Simulation summary

Task: estimate the SCAN+rVV10 result for Zr₅VAu₂ [No. 115] (remark: not the ground state; doubtful: it includes the strain energy of another functional's geometry).
Answer: excess enthalpy over a mechanical mixture of Pm3̄n V₃Au and Pm3̄n Zr₃Au 16.64 meV atom⁻¹